{"formula": "Ir₂UGd", "sg": "No. 11", "xc": "r2SCAN meta-GGA", "N(EF) with SOC [per eV per atom]": 0.82}
{"formula": "LiMnVF6", "sg": "P321", "xc": "r2SCAN+U", "Curie temperature TC [K]": 6.3, "MFA critical temperature Tc [K]": 17, "Weiss constant θ [K]": -15, "width of the magnon spectrum [meV]": 4.9, "spin-wave stiffness coefficient [meV Å²]": 6.0, "exchange stiffness constant Aex [pJ/m]": 0.07}
{"formula": "TaTiN", "sg": "No. 62", "xc": "r2SCAN meta-GGA", "N(EF) with SOC [per eV per atom]": 0.28, "cohesive energy Ec including the spin-orbit interaction [eV/atom]": 6.90}
{"formula": "NbTlLiF₆", "sg": "No. 163", "xc": "r2SCAN meta-GGA", "ΔE to next VB (same spin) [eV]": 0.00}
{"formula": "V₂CaO₆", "sg": "No. 31", "xc": "r2SCAN shifted to the HSE06 gap", "static index of refraction (electronic only)": 2.05, "ε_inf": 4.19, "index of refraction at 589 nm": 2.11, "birefringence in the long-wavelength limit": 0.199, "Δn at 589 nm": 0.221, "Abbe value": 22}
{"formula": "B2 InLa", "xc": "r2SCAN meta-GGA", "average QTAIM atomic volume of La [Å^3]": 26.4, "average QTAIM atomic volume of In [Å^3]": 35.5}
{"formula": "Al₄IrCa", "sg": "No. 51", "xc": "r2SCAN meta-GGA", "iridium 5d occupation number per atom": 8.3, "occupied Ir 5d band centre relative to EF [eV]": -3.47, "aluminum 3p occupation number per atom": 2.3, "occupied Al 3p band centre relative to EF [eV]": -3.26}
{"formula": "CrRuZn", "sg": "I4mm", "xc": "r2SCAN meta-GGA", "remark": "metallic, and in good metals electrons carry most of the heat", "B/G": 1.96, "compressional wave velocity [km s⁻¹]": 5.63, "shear wave velocity [km s⁻¹]": 3.10, "average sound velocity [km s⁻¹]": 3.46, "Debye temp. [K]": 433, "lower limit of lattice thermal conductivity [W/m·K]": 1.2}